Calculated properties

## BaAu$_2$O$_2$ (barium gold oxide) (space group I4$_1$/amd)
HSE06 results
calculated bandgap energy: 2.62 eV